Calculated properties

PBEsol ΔSCF on HSE06 geometries gives the mean line of the regular Hf atoms inside the amorphous HfO2 in a stack of HfO2/SiO2 on s-Si0.75Ge0.25(001) (pseudomorphic to Si) (remark: one small model of the interface; the alloy is an ordered stand-in) a Hf 4f ΔBE, solid (vs. Si0.75Ge0.25 VBM) minus HfF4 gas (vs. vacuum level) of -7.68 eV.